At the HSE06 level, Zn4FeMn in Immm, orthorhombic shows a mean density of states in a window of roughly ±0.2 eV centred on EF of 0.231 states/eV per atom, a spin polarization near EF of -23.50 % and a max. atomic spin moment ms of 4.221 μ_B.
According to PBEsol, Co2TiTa in P4/mmm, tetragonal (-4.5% strain applied along the [001] axis) has a mean density of states in a window of roughly ±0.2 eV centred on EF of 1.226 states/eV per atom, a mean carrier speed at the Fermi energy of 3.314 10⁵ m/s, an E(ε) − E(0) of 6.827 meV per atom and a uniaxial stress σ (positive in tension) of -5.533 GPa.
According to LDA, Sn2In5 in C2/m, monoclinic (uniaxially strained by +1.5% along [100], zero transverse strain) (remark: doubtful) has a mean density of states in a window of roughly ±0.2 eV centred on EF of 0.456 states/eV per atom.
At the HSE06 level, Zn2CaAs2 in P4/nmm, tetragonal (remark: doubtful) shows a mean density of states in a window of roughly ±0.2 eV centred on EF of 0.203 states/eV per atom.